DFT results

Calculations on Rh4Au2Ni5 [P-1] (on the lattice of Co2Rh4Ni5) with HISS yield an electronic density of states near the Fermi level (within about 0.4 eV) of 0.313 states/eV per atom, a spin polarization near the Fermi level of -30.76 % and a largest atomic spin magnetic moment of 1.027 Bohr magnetons. Calculations on Pd2Ta2GeSi [Pmc2_1] with DFT-r2SCAN yield an electronic density of states near the Fermi level (within about 0.4 eV) of 0.492 states/eV per atom, a Hill-averaged shear modulus G_H of 76.63 GPa, an E_Hill of 204.5 GPa, a polycrystalline Poisson's ratio ν (Hill average) of 0.335, a polycrystalline longitudinal sound velocity of 5.029 km/s and a speed of sound (shear waves, polycrystal) of 2.507 km/s. With DFT (LDA), we obtain for Ni4ScAs2 [P4_2/mnm] an electronic density of states near the Fermi level (within about 0.4 eV) of 0.753 states/eV per atom. Calculations on Cu5Co6Nb [Cmmm] (keeping the NbCo6Al5 lattice) with DFT-r2SCAN yield an electronic density of states near the Fermi level (within about 0.4 eV) of 0.877 states/eV per atom, a spin polarization near the Fermi level of -42.22 % and a largest atomic spin magnetic moment of 1.868 Bohr magnetons. Calculations on NiCo10Fe [Pmm2] (under 5 GPa pressure) with DFT-PBEsol yield an electronic density of states near the Fermi level (within about 0.4 eV) of 1.056 states/eV per atom, a spin polarization near the Fermi level of -36.81 % and a largest atomic spin magnetic moment of 2.363 Bohr magnetons. With DFT (LDA), we obtain for RuCo [P-3m1] an electronic density of states near the Fermi level (within about 0.4 eV) of 1.745 states/eV per atom, a spin polarization near the Fermi level of -29.89 % and a largest atomic spin magnetic moment of 1.097 Bohr magnetons. Calculations on Al3NiCuPt3 [I4mm] (+2% biaxial (100) strain at constant perpendicular cell length) with DFT-PBEsol yield an electronic density of states near the Fermi level (within about 0.4 eV) of 0.476 states/eV per atom, a strain energy E_s of 10.91 meV atom⁻¹ and a direction-averaged in-plane stress σ_ip (positive for tension) of 6.748 GPa. Calculations on Sn4Ti6Zr [R-3m] (under biaxial strain of +1% in the (0001) plane) with DFT (LDA) yield an electronic density of states near the Fermi level (within about 0.4 eV) of 1.106 states/eV per atom. Calculations on TaPtSi [Pnma] (+0.75% biaxial strain in the (001) plane) with DFT-PBEsol yield an electronic density of states near the Fermi level (within about 0.4 eV) of 0.516 states/eV per atom, a strain energy E_s of 1.863 meV atom⁻¹ and a direction-averaged in-plane stress σ_ip (positive for tension) of 2.696 GPa. With DFT-r2SCAN, we obtain for ThMn2Si2 [I4/mmm] (spins up-up-down) an electronic density of states near the Fermi level (within about 0.4 eV) of 0.485 states/eV per atom, a spin polarization near the Fermi level of -2.67 % and a largest atomic spin magnetic moment of 2.304 Bohr magnetons. Experiment gives ThMn2Si2 (tetragonal, I4/mmm) an ordered moment of 1.75 μB (for Mn). Calculations on Mo2NbO8 [P-3m1] with DFT-HSE06 yield an electronic density of states near the Fermi level (within about 0.4 eV) of 0.211 states/eV per atom. Calculations on NbS2 (niobium disulphide) [P6_3/mmc] (-2% uniaxial strain parallel to [11-20]) with HSE06+D3(BJ) yield an electronic density of states near the Fermi level (within about 0.4 eV) of 0.453 states/eV per atom, a strain energy E_s of 4.335 meV atom⁻¹ and a uniaxial stress σ (positive in tension) of -4.111 GPa. With WC, we obtain for Zr3As4 [I-43d] an electronic density of states near the Fermi level (within about 0.4 eV) of 0.260 states/eV per atom. With WC, we obtain for ZrCo6Si6 [P6/mmm] (+3.38% shear strain between [1-100] and [0001]) an electronic density of states near the Fermi level (within about 0.4 eV) of 0.637 states/eV per atom. With DFT-PBEsol, we obtain for Ni10Pd4CoFe [C2/m] (+1% strain along [010], no Poisson relaxation) an electronic density of states near the Fermi level (within about 0.4 eV) of 1.293 states/eV per atom, a spin polarization near the Fermi level of -52.85 %, a largest atomic spin magnetic moment of 2.745 Bohr magnetons, a strain energy E_s of 1.201 meV atom⁻¹ and a uniaxial stress σ (positive in tension) of 3.144 GPa. Calculations on AuCu5Co4Hf6 [Amm2] (-1.6% uniaxial strain parallel to [001]) with DFT-PBEsol yield an electronic density of states near the Fermi level (within about 0.4 eV) of 0.744 states/eV per atom, a strain energy E_s of 1.714 meV atom⁻¹ and a uniaxial stress σ (positive in tension) of -2.270 GPa.